DFT results

HfNbBi2 [#38] by phonons alone in r²SCAN, at 300 K => r2SCAN electron mean free path at 300 K 4.8 nm